C30H28Co2N6O10 in P-1; r2SCAN+rVV10; electrons per atom (filled shells, C 2p) 2.6; band centre from the valence band top (filled shells, C 2p) -5.90 eV; electrons per atom (filled shells, O 2p) 4.8; band centre from the valence band top (filled shells, O 2p) -4.67 eV